compound	symmetry	system	method	remark	result	experimental value
monoclinic Al₄InN₆Y	Cm, monoclinic	-	r²SCAN	-	harmonic mean of the directional hole effective masses 1.333 m_e	-
In2SeS	R3m	sheet, 1 layer	PBE+D3(BJ)	doubtful	harmonic mean of the directional hole effective masses 3.848 m_e	-
monoclinic Al₃As₃In₂P₂	Cm, monoclinic	-	GGA-PBE	-	harmonic mean of the directional hole effective masses 0.203 m_e	-
rhombohedral Al₂GaIn₂P₅	R3m, rhombohedral	-	r2SCAN+rVV10	-	harmonic mean of the directional hole effective masses 0.283 m_e	-
rhombohedral CdHgS₅Zn₃	R3m, rhombohedral	-	GGA-PBEsol	-	harmonic mean of the directional hole effective masses 0.334 m_e; Voigt–Reuss–Hill shear modulus 22.89 GPa; isotropic Young's modulus in the Voigt–Reuss–Hill (VRH) scheme 61.87 GPa; stiffness matrix element C11 104.1 GPa; stiffness matrix element C12 48.47 GPa	-
rhombohedral ClNZr	R3̄m, rhombohedral	ultrathin sheet, number of layers: 1	LDA	-	harmonic mean of the directional hole effective masses 2.960 m_e	-
rhombohedral Al₄As₂PSb	R3m, rhombohedral	-	GGA-PBEsol	-	harmonic mean of the directional hole effective masses 0.266 m_e; Voigt–Reuss–Hill shear modulus 37.12 GPa; isotropic Young's modulus in the Voigt–Reuss–Hill (VRH) scheme 94.42 GPa; stiffness matrix element C11 124.8 GPa; stiffness matrix element C12 43.35 GPa	-
monoclinic O₄SbTa	Pc, monoclinic	-	GGA-PBEsol	-	harmonic mean of the directional hole effective masses 0.838 m_e; Voigt–Reuss–Hill shear modulus 52.30 GPa; isotropic Young's modulus in the Voigt–Reuss–Hill (VRH) scheme 125.0 GPa; frequency of the highest optical mode at Γ in the computed cell 774.4 cm-1; ν (Hill average) 0.195; longitudinal wave speed cL in a polycrystal 4.226 km s⁻¹	-
Se5S4	P1	-	LDA	doubtful	harmonic mean of the directional hole effective masses 0.375 m_e	-
zinc-blende CdS	F-43m	-	PBEsol+D3(BJ)	-	harmonic mean of the directional hole effective masses 0.292 m_e; Voigt–Reuss–Hill shear modulus 16.30 GPa; isotropic Young's modulus in the Voigt–Reuss–Hill (VRH) scheme 45.24 GPa; stiffness matrix element C11 79.26 GPa; stiffness matrix element C12 60.59 GPa; stiffness matrix element C44 23.68 GPa	CdS (P63mc): hole mass 0.8 m_e (300 K); CdS (hexagonal, P63mc): shear modulus 15 GPa (293 K, polycrystal average from single-crystal data), Young's modulus 42 GPa (293 K, polycrystal average from single-crystal data)
rhombohedral LiNaNbO₆Ta	R3, rhombohedral	-	LDA	-	harmonic mean of the directional hole effective masses 2.250 m_e; ΔE_mix vs. R3 NaLiTa₂O₆ and R3 NaLiNb₂O₆ 1.639 meV atom⁻¹	-
orthorhombic GeLi₄O₂S₂	Cmcm, orthorhombic	-	rSCAN	doubtful	harmonic mean of the directional hole effective masses 1.134 m_e	-
orthorhombic Al₂N₄ScY	Cmmm, orthorhombic	-	mBJ	-	harmonic mean of the directional hole effective masses 0.366 m_e	-
monoclinic O₄SiSn	P2₁, monoclinic	-	LAK	doubtful	harmonic mean of the directional hole effective masses 4.870 m_e	-
tetragonal Ba₆GeO₁₀Si	I4̄2m, tetragonal	-	GGA-PBE	doubtful	harmonic mean of the directional hole effective masses 1.132 m_e	-
monoclinic BrCl₃Ni₂	C2/m, monoclinic	ultrathin sheet, 2 ML	LDA	-	harmonic mean of the directional hole effective masses 0.849 m_e; largest on-site spin moment 1.376 μB	-